## ordered Mg0.5Cd0.5Se(110) slab (I-42d), 8.5 Å film
PBEsol results
surface energy γ: 0.4 J/m^2